[ωB97M(2)//PBE0-D3(BJ)] the gas-phase reaction SeH(NiPr2) → SeH(NHiPr) + propene (remark: not checked against measurements): ΔrH(298 K) = 69.7 kJ/mol
[r2SCAN+rVV10//PBE0-D3(BJ)] the gas-phase reaction AlH2(acac) → AlH(acac) + H, acac: acetylacetonate (remark: not checked against measurements): heat of reaction, ΔH, at 298 K = 333.0 kJ/mol
[PBE0-D3(BJ)] the gas-phase reaction Rh(thd)3 + NH3 → Rh(NH2)(thd)2 + Hthd, thd: 2,2,6,6-tetramethyl-3,5-heptanedionato (remark: not checked against measurements): ΔrH(298 K) = 154.0 kJ/mol, entropy of reaction at 298 K and 1 bar = 80 J/(mol K)
[ωB97M-V//ωB97X-D3(BJ)] the gas-phase abstraction Ru(EtCp)2 + CH3 → Ru(cyclo[C(CHCH3)CHCHCHCH])(EtCp) + CH4 (remark: this method missed its lab check on transition metals' reaction enthalpies): reaction enthalpy ΔHr (298 K) = -59.9 kJ/mol, reaction free energy ΔG at 100 °C and 1 bar = -63.3 kJ/mol, reaction free energy ΔG at 200 °C and 1 bar = -63.9 kJ/mol, reaction free energy ΔG at 300 °C and 1 bar = -64.5 kJ/mol, reaction free energy ΔG at 400 °C and 1 bar = -65.0 kJ/mol
[PBE0-D3(BJ)//ωB97X-D3(BJ)] gas-phase reaction MoOF4 + Si(OOH)(OSiH3)3 → MoO(OOSi(OSiH3)3)F3 + HF, second reactant: a molecular model of a hydroperoxide; surface modeled: silica (remark: not checked against measurements; the new group bends back onto the metal, which a surface may not allow): reaction enthalpy ΔHr (298 K) = 3.5 kJ/mol
[CCSD(T)//PBE0-D3(BJ)] the gas-phase reaction RhCl(PF3)2 + SiH4 → RhH(PF3)2 + SiH3Cl (remark: not checked against measurements): ΔrH(298 K) = 15.3 kJ/mol
[PW6B95-D3(BJ)//ωB97X-D3(BJ)] the gas-phase insertion NbI5 + SiCl2 → Nb(SiCl2I)I4 (remark: the same calculation in ωB97M-V missed its lab check on transition metals' reaction enthalpies; the bond is only partly broken in the product): reaction enthalpy ΔHr (298 K) = -152.9 kJ/mol
[PW6B95-D3(BJ)//ωB97X-D3(BJ)] gas-phase abstraction CuI + H → Cu + HI (remark: the same calculation in ωB97M-V missed its lab check on transition metals' reaction enthalpies): reaction enthalpy ΔHr (298 K) = -27.9 kJ/mol
[ωB97M(2)//PBE0-D3(BJ)] gas-phase reaction In(NEtMe) → InH + MeN=CHMe (remark: not checked against measurements): ΔrH(298 K) = 132.2 kJ/mol
[PW6B95-D3(BJ)//ωB97X-D3(BJ)] vapor-phase conversion of MoO2I2 and SiH3 into MoO2I and SiH3I by an abstraction mechanism (remark: the same calculation in ωB97M-V missed its lab check on transition metals' reaction enthalpies): reaction enthalpy ΔHr (298 K) = -28.6 kJ/mol
[PBE0-D3(BJ)] gas-phase reaction Pb(OiPr)4 → PbH(OiPr)3 + Me2CO (remark: not checked against measurements): ΔrH(298 K) = 47.8 kJ/mol, entropy of reaction at 298 K and 1 bar = 203 J/(mol K)
[PBE0-D3(BJ)//ωB97X-D3(BJ)] gas-phase protolysis WOCl4 + (CH3)2NNH2 → WO(CH3N(CH3)NH)Cl3 + HCl (remark: the same calculation in ωB97M-V missed its lab check on transition metals' reaction enthalpies): reaction enthalpy ΔHr (298 K) = -39.1 kJ/mol